Computed values

[transition-state theory on optB88-vdW//r2SCAN+rVV10] bare Ru(0001) surface, bis(acetylacetonato)dicarbonylruthenium adsorbed on a full inhibitor layer of acetic acid (bound by AcOH → C2H3O2* + ½ H2; 7.6 per nm²), 1.57 nm² supercell (remark: not checked against measurements; with estimated vibrations): log10 of the first-order rate constant for molecular desorption in s⁻¹ at 150 °C = 11.6, log10 of the first-order rate constant for molecular desorption in s⁻¹ at 250 °C = 13.0
[transition-state theory on ωB97M-V//r2SCAN+rVV10] amorphous HfO2 film surface with an areal OH density of 6.7/nm², (cyclopentadienyl)tris(dimethylamido)hafnium adsorbed on a full inhibitor layer of 1,2,4-triazole (bound by triazole + OH* → C2H2N3* + H2O; 4.2 per nm²), 1.19 nm² supercell (remark: not checked against measurements; one patch of a glass that a learned potential made; with estimated vibrations): log10 of the first-order rate constant for molecular desorption in s⁻¹ at 150 °C = 11.5
[transition-state theory on rev-vdW-DF2//r2SCAN+rVV10] bare W(110) surface, H2O adsorbed on a full inhibitor layer of ethanethiol (bound by EtSH → C2H5S* + ½ H2; 6.1 per nm²), 1.48 nm² supercell (remark: r2SCAN+rVV10 missed its lab check on layers' densities and losses): log10 of the first-order rate constant for molecular desorption in s⁻¹ at 150 °C = 12.7, log10 of the first-order rate constant for molecular desorption in s⁻¹ at 250 °C = 12.7, log10 of the first-order rate constant for molecular desorption in s⁻¹ at 350 °C = 12.6, log10 of the first-order rate constant for molecular desorption in s⁻¹ at 450 °C = 12.6
[transition-state theory on optB88-vdW//r2SCAN+rVV10] clean TiN(100), H2 adsorbed on a full inhibitor layer of 1,2,4-triazole (bound by triazole → C2H2N3* + ½ H2; 5.6 per nm²), 1.78 nm² supercell (remark: r2SCAN+rVV10 missed its lab check on layers' densities and losses): log10 of the first-order rate constant for molecular desorption in s⁻¹ at 150 °C = 12.9, log10 of the first-order rate constant for molecular desorption in s⁻¹ at 250 °C = 12.9, log10 of the first-order rate constant for molecular desorption in s⁻¹ at 350 °C = 12.8, log10 of the first-order rate constant for molecular desorption in s⁻¹ at 450 °C = 12.8
[transition-state theory on optB88-vdW//r2SCAN+rVV10] OH-covered wurtzite CoO(0001) (5.7 bridging OH/nm²) as a model for the native oxide on Co, HfCl4 adsorbed on a full inhibitor layer of (dimethylamino)trimethylsilane (bound by SiMe3(NMe2) + H* → SiC3H9* + C2H7N; 2.8 per nm²), 1.40 nm² supercell (remark: not checked against measurements; this method nearly closes the oxide's gap; with estimated vibrations): log10 of the first-order rate constant for molecular desorption in s⁻¹ at 150 °C = 12.5
[transition-state theory on HSE06-D3(BJ)//r2SCAN+rVV10] amorphous Al2O3 film surface with an areal OH density of 7.2/nm², HfCl4 adsorbed on a full inhibitor layer of bis(dimethylamino)dimethylsilane (bound by SiMe2(NMe2)2 + H* → SiC4H12N* + C2H7N; 1.8 per nm²), 1.11 nm² supercell (remark: not checked against measurements; one patch of a glass that a learned potential made; the slab has a lower form; with estimated vibrations): log10 of the first-order rate constant for molecular desorption in s⁻¹ at 150 °C = -1.2, log10 of the first-order rate constant for molecular desorption in s⁻¹ at 250 °C = 2.3, log10 of the first-order rate constant for molecular desorption in s⁻¹ at 350 °C = 4.7
[transition-state theory on optB88-vdW//r2SCAN+rVV10] bare Cu(111) surface, bis(diethylamino)silane adsorbed on a full inhibitor layer of aniline (bound by aniline → C6H6N* + ½ H2; 5.4 per nm²), less one molecule per cell,, 1.48 nm² supercell (remark: not checked against measurements; with estimated vibrations): log10 of the first-order rate constant for molecular desorption in s⁻¹ at 150 °C = 10.7, log10 of the first-order rate constant for molecular desorption in s⁻¹ at 250 °C = 12.3
[transition-state theory on ωB97M-V//r2SCAN+rVV10] amorphous SiO2 film surface with an areal OH density of 4.1/nm², TiBr4 adsorbed on a full inhibitor layer of (dimethylamino)trimethylsilane (bound by SiMe3(NMe2) + H* → SiC3H9* + C2H7N; 2.8 per nm²), less one molecule per cell,, 1.45 nm² supercell (remark: not checked against measurements; one patch of a glass that a learned potential made; the slab has a lower form; with estimated vibrations): log10 of the first-order rate constant for molecular desorption in s⁻¹ at 250 °C = 12.5
[transition-state theory on optB88-vdW//r2SCAN+rVV10] rutile SnO2(110) terminated by 4.7 terminal and 4.7 bridging OH groups per nm², tricarbonyl(trimethylenemethane)ruthenium adsorbed on a full inhibitor layer of (dimethylamino)trimethylsilane (bound by SiMe3(NMe2) + H* → SiC3H9* + C2H7N; 2.3 per nm²), 1.29 nm² supercell (remark: not checked against measurements; sensitive to the slab's thickness; with estimated vibrations): log10 of the first-order rate constant for molecular desorption in s⁻¹ at 150 °C = 12.7
[transition-state theory on optB88-vdW//r2SCAN+rVV10] Si0.5Ge0.5(100) surface in which each Si–Ge dimer has OH on Si and H on Ge, with the OH alternating between the two sides of the row, tetrakis(dimethylamido)hafnium adsorbed on a full inhibitor layer of (dimethylamino)trimethylsilane (bound by SiMe3(NMe2) + H* → SiC3H9* + C2H7N; 3.3 per nm²), 1.22 nm² supercell (remark: not checked against measurements; one random arrangement of the alloy; with estimated vibrations): log10 of the first-order rate constant for molecular desorption in s⁻¹ at 150 °C = 10.6, log10 of the first-order rate constant for molecular desorption in s⁻¹ at 250 °C = 12.3
[transition-state theory on r2SCAN+rVV10] (0001)-oriented β-Si3N4 surface exposing 6.0 Si-H sites/nm² and 6.0 NH sites/nm², tetrakis(dimethylamido)hafnium adsorbed, 1.50 nm² supercell (remark: not checked against measurements): log10 of the first-order rate constant for molecular desorption in s⁻¹ at 150 °C = 12.2
[transition-state theory on rev-vdW-DF2//r2SCAN+rVV10] non-crystalline Ta2O5 with 4.7 OH groups per square nanometre and Mo(=NtBu)2(NMe2) grafted onto O by dimethylamine elimination between Mo(=NtBu)2(NMe2)2 and a surface O-H group, H2 adsorbed, 1.27 nm² supercell (remark: not checked against measurements; one patch of a glass that a learned potential made; the reference surface relaxed to a lower form; the slab has a lower form): log10 of the first-order rate constant for molecular desorption in s⁻¹ at 350 °C = 13.0, log10 of the first-order rate constant for molecular desorption in s⁻¹ at 450 °C = 13.0
[transition-state theory on optB88-vdW//r2SCAN+rVV10] amorphous MoO3 with 4.1 OH per nm² (a model of molybdenum's native oxide), MoCl5 adsorbed on a full inhibitor layer of (dimethylamino)trimethylsilane (bound by SiMe3(NMe2) + H* → SiC3H9* + C2H7N; 2.7 per nm²), 1.46 nm² cell (remark: not checked against measurements; a surface atom is drawn up, over an unknown barrier; one patch of a glass that a learned potential made; with estimated vibrations): log10 of the first-order rate constant for molecular desorption in s⁻¹ at 250 °C = 10.5, log10 of the first-order rate constant for molecular desorption in s⁻¹ at 400 °C = 12.0, log10 of the first-order rate constant for molecular desorption in s⁻¹ at 550 °C = 13.0